First-principles data

fluorite-type NiSi2 was studied in r2SCAN meta-GGA, where its transport spin polarisation Pt (negative for minority spin) equals 0.00 %, its smallest principal value of the plasma frequency tensor equals 5.46 eV, its largest principal value of the plasma frequency tensor equals 5.46 eV, its electron mean free path–resistivity product λρ_0 equals 13.6 10⁻¹⁶ Ω m², its product of bulk resistivity and mean free path along the most favourable axis equals 13.6 10⁻¹⁶ Ω m² and its resistivity–mean free path product along the least favorable axis equals 13.6 10⁻¹⁶ Ω m².